Simulation summary

According to r²SCAN ΔSCF on r²SCAN+rVV10 geometries, an O atom (in ClMoO2; bonded to Mo) of the adsorbed product of the step O-H* + MoO2Cl2 → O-MoO2Cl* + HCl on hydroxylated (0001) slab of hexagonal La2O3 (OH coverage: 10.0 nm⁻²) (0.83 nm⁻² coverage) (remark: its lab check passed, but had no case like this; one of several forms of this termination; the surface is metastable, as it has a lower form; the substrate's O line converged slowly; the product may have lower forms) has an initial-state term of ΔEB(O 1s) relative to the substrate line of 2.28 eV.
According to r²SCAN with a full core hole, an O atom (neighbours Ga at 1.82 Å (which has 4 O), Ga at 1.91 Å (6 O), Zn at 2.00 Å (5 O)) in amorphous In-Ga-Zn oxide (In:Ga:Zn = 1:3:2) (defect-free, quenched sample 1, 1 eV broadening, energy scale calibrated to ZnO's measured peak) (remark: such values missed their lab check; a learned potential made the glass) has an oxygen K-edge XAS onset (0.25 Mb cross-section threshold) of 532.28 eV, an O K-edge absorption centroid position in the 528–548 eV window of 538.89 eV, an energy of the 1st of 2 peaks in the oxygen K-edge X-ray absorption spectrum of 535.2 eV and an O K-edge absorption peak energy (2nd of 2 peaks) of 542.0 eV.
According to r²SCAN+rVV10//rev-vdW-DF2, the SiCl dissociation step on Ni/Si-terminated NiSi(111) (SiCl(a) → Cl(a) + Si(a)) (remark: not checked against measurements) has an energy change of the surface reaction, each species adsorbed on its own of -0.43 eV.
At the DFT-r2SCAN level, the Mo-Mo contact between bcc (110) faces with interfacial B at 7.1 at/nm² (sequence from the lowest layer up, close-packed atomic rows parallel to each other) (remark: an idealized interface) shows a q_Bader(B), interlayer average of -0.71 e and a shortest B–Mo interatomic distance of 2.14 angstrom.